BS (R-3m) / HSE06 / magnetic moment 0.00 μB/atom
Bi2O3 (P-421c) / r2SCAN / G 30 GPa / Young's modulus 70 GPa [lab value: Bi2O3 (β (tetragonal)): Young's modulus = 90 GPa (490 nm film on fused quartz, (021) oriented, nanoindentation)]
Cs7Sc15S24 (P-31m, #162) / r2SCAN+rVV10 / ΔEf -2.07 eV/atom
AcC9 (P-3m1) / r2SCAN+D4 / mean atomic volume 10.8 Å3/atom
VFeSb (F-43m, #216) / r2SCAN+rVV10 / ΔEf -0.13 eV/atom
La7Cu16InO32 (P2, #3) / HSE06 / ρ_calc 6.58 g/cm^3 / formation energy with respect to competing phases 26 meV atom⁻¹
MnFe3Co4 (R-3m, #166) / r2SCAN / ΔEf -0.23 eV/atom
Sr2CaHgMo4O16 (P-4, #81) / HSE06 / calculated Eg 3.49 eV
Mo2SbAs3Te4 (P3m1, #156) / HSE06 / calculated direct gap Eg^dir 1.22 eV / calculated SOC-corrected band gap 0.70 eV
CsSc4FePtTe2 (P4/mmm) / r2SCAN / calculated Eg 0.00 eV
Pb15NiS32 (C2, #5) / HSE06 / maximum magnetic moment on an individual atom 1.50 μ_B / volume magnetization μ0M 0.02 T
Lu6Y6Ni2CuGa3Ge6 (Pm), (101) surface / RPBE / RPBE adsorption energy of N -2.25 eV
Al2SiSe (I-42d, #122), (101) facet / r2SCAN (remark: may be polar) / surface formation energy 0.91 J/m^2
Li2HgBr4 (Fd-3m, #227), (311) facet / r2SCAN+rVV10 / semilocal ionisation potential IP = E_vac − EV 7.36 eV / semilocal EA 5.20 eV
TiCuGe (Pnma) / r2SCAN / mean atomic volume 14.4 Å3/atom
Cu2BeSiTeSe3 (Pc, #7) / a search for surface states (r2SCAN) / calculated total in-gap energy width of surface states 0.04 eV / calculated extent of occupied surface states into the band gap 0.00 eV / calculated in-gap extent of unoccupied surface states below the bulk CBM 0.04 eV
CaCoRuSi2 (P4/nmm) / r2SCAN (remark: the magnetic order is undecided) / maximum magnetic moment on an individual atom 0.63 μ_B / volume magnetization μ0M 0.00 T / abs((N_↑ − N_↓)/(N_↑ + N_↓)) at EF 0.00 % / min(E_non-FM) − EFM -3 meV per magnetic atom
LuPd (Cmcm, #63), (111) facet / r2SCAN+rVV10 / surface formation energy 1.42 J/m^2
LiNiAl2 (Fm-3m) / r2SCAN / magnetic moment 0.00 μB/atom
BeCdSn2P4 (I-4) / HSE06 / magnetic moment 0.00 μB/atom
InF3 (Pnma, #62) / r2SCAN+rVV10 / calculated Eg 3.98 eV [lab value: InF3 (R-3c): band gap = 8.2 eV]
Ta3Ni7Te2 (P-4m2), (001) surface / RPBE / RPBE adsorption energy of H -0.06 eV
Mn4FeCo3 (Immm), (010) surface / r2SCAN / vacuum work function 4.47 eV
Sc2NiGa (Fm-3m), (110) surface / r2SCAN (remark: on (110), C next to Sc, H to Ni and Sc) / kinetic barrier to dissociative adsorption of CH4 gas with the r2SCAN meta-GGA 0.35 eV / activation barrier Ea for CH4(ads) dissociation calculated with the r2SCAN functional 0.51 eV / energy of the CH4 dissociation transition state with the r2SCAN functional 0.35 eV
half-Heusler HfPtSn / r2SCAN+rVV10 / calculated direct gap Eg^dir 2.18 eV
Ba3SrCu2Sc2O6Te2 (P4mm, #99) / r2SCAN+rVV10 / magnetic moment 0.00 μB/atom
BaTi(PO4)2 (C2/m), (201) surface / r2SCAN / surface formation energy 0.76 J/m^2
InAl3P4 (Pmn21) / evGW0 from r2SCAN / minimum vertical QP gap in eigenvalue-only self-consistent GW with fixed W (evGW0) 2.98 eV
Na3AlO2(O2) (Imma, #74), (101) facet / r2SCAN / surface formation energy 0.48 J/m^2
GdIn7TeSe19 (P1, #1) / r2SCAN+rVV10 / calculated Eg 1.39 eV
Li2AgSbS4 (I-42m, #121) / r2SCAN / magnetic moment 0.00 μB/atom
AuAl (Pnma, #62), (210) facet / LDA / surface formation energy 1.26 J/m^2